{"formula": "cubic InAs", "sg": "F-43m, No. 216", "case": "(100) slab, 18.3 Å slab, relaxed in the 1×1 cell, cut between atomic planes 1.53 Å apart, with In outermost on one side and As on the other, on the side cut with As outermost, for the In atom 0.66 Å below the outermost atom", "xc": "r2SCAN meta-GGA", "remark": "the clean faces are a reconstruction, which may need heat to form; may depend on the slab's thickness", "z − z_bulk (z along the outward surface normal) [Å]": -0.01, "in-plane shift Δr∥ from the bulk lattice site [Å]": 1.53, "partial charge from Bader analysis [e]": 0.67, "shortest indium-arsenic distance [Å]": 2.692}